HSE run on In2YNaCl6 (space group R3, No. 146) (remark: doubtful) finished: mean electron effective mass = 0.69 electron masses
r²SCAN+D3(BJ)+SOC run on CBrN (space group R3m, No. 160) (remark: doubtful) finished: mean electron effective mass = 1.12 electron masses